DFT results

Q: What does r2SCAN + transition-state theory with a kT/h prefactor give for an O vacancy near the interface between amorphous Al₂O₃ and bixbyite In₂O₃(001), Al₂O₃ on top (0.1 Å into the bixbyite In2O3 from interface 2, total charge +1, reaction: H in the O vacancy → the vacancy + H on a nearby anion) (remark: one path at one site in one model; may include a change elsewhere in the stack; not checked against measurements)?
A: The log10 of the zero-point-corrected forward rate per second (at 125 °C) is -5.1, the log10 of the zero-point-corrected forward rate per second (at 400 °C) is 2.5, the log10 of the zero-point-corrected reverse rate per second (at 125 °C) is -8.7 and the log10 of the zero-point-corrected reverse rate per second (at 400 °C) is 0.4.

Task: estimate the DFT (PBEsol) result for Cu self-diffusion along the Σ5 (210)[001] symmetric tilt grain boundary in fcc Cu (remark: the same calculation in r2SCAN missed its lab check).
Answer: migration barrier of the Cu vacancy (along [001]) 0.30 eV, migration barrier of the Cu vacancy (along [1-20]) 0.32 eV, migration barrier of the Cu self-interstitial (along [001]) 0.50 eV and migration barrier of the Cu self-interstitial (along [1-20]) 0.76 eV

Task: estimate the optB88-vdW//rev-vdW-DF2 result for C6H6 adsorbed on Rh(111) precovered with 7.9 CO per nm² (1.01 nm² cell) (remark: the same calculation in rev-vdW-DF2 missed its lab check on clean surfaces).
Answer: adsorption energy (negative if bound) -1.63 eV

Q: What does LAK on r2SCAN geometries give for SnO2 (P42/mnm) with H on 3.12% of the O sites (1.7×10²¹ cm⁻³) (periodic array of neutral dopants, at the undoped r2SCAN lattice, no spin-orbit coupling) (remark: not checked against measurements)?
A: The Fermi level above the conduction band edge (undoped host with as many electrons in rigid bands) is 1.537 eV and the density of states at the Fermi level (undoped host with as many electrons in rigid bands) is 2.3e+21 per eV per cm³.

Q: What does TASK give for W on Ga's site with added H near the interface of amorphous Al2O3 on amorphous InGaZnO4 (0.5 Å into the amorphous InGaZnO4 from interface 1) (remark: one site in one model; shallow levels aren't counted; the passivant doesn't stay bonded at the defect; includes a wider rearrangement of the stack)?
A: The stable charge with the Fermi level at the VBM of amorphous InGaZnO4 is 4 e and the stable charge with the Fermi level at the CBM of amorphous InGaZnO4 is 2 e.

Q: What does transition-state theory on HSE06-D3(BJ)//r2SCAN+rVV10 give for the reaction C2H3O2* + H2 → AcOH + H* at a full inhibitor layer of acetic acid (bound by AcOH + OH* → C2H3O2* + H2O; 3.9 per nm²) on a-Ta₂O₅ (4.7 OH/nm²) (10 Pa gas pressure, 1.27 nm² cell) (remark: r2SCAN+rVV10 missed its lab check on layers' densities and losses; one patch of a glass that a learned potential made; the reference surface relaxed to a lower form; the slab has a lower form)?
A: The Arrhenius activation energy of the reaction from the adsorbed state (250 °C) is 0.81 eV, the log10 of the rate constant of the reaction from the adsorbed state in s⁻¹ (250 °C) is 2.0, the log10 of the reverse rate constant in s⁻¹ (250 °C) is 13.0, the Arrhenius activation energy of desorption of the gaseous product (250 °C) is 1.01 eV, the log10 of the rate constant of desorption of the gaseous product in s⁻¹ (250 °C) is 8.1 and the log10 of the reaction probability per collision (250 °C) is -15.5.

Task: estimate the a collision-limit estimate on ωB97M-V//PBE0-D3(BJ) result for the gas-phase reaction Te(nPr)Cl → TeCl + nPr (remark: not checked against measurements; spin-orbit coupling is treated only roughly).
Answer: log10 of an upper bound on the high-pressure rate constant in s⁻¹ (200 °C) -4.9, log10 of an upper bound on the high-pressure rate constant in s⁻¹ (300 °C) -0.8 and log10 of an upper bound on the high-pressure rate constant in s⁻¹ (400 °C) 2.1

Q: What does r2SCAN+rVV10//rev-vdW-DF2 give for the (201) surface of AlPd [P2₁3, #198] (outer planes as cut: Al/Pd/Pd/Pd at depths of 0.0/0.2/0.4/0.8 Å) (remark: not checked against measurements)?
A: The surface energy (at mid-range chemical potentials) is 2.3 J/m2.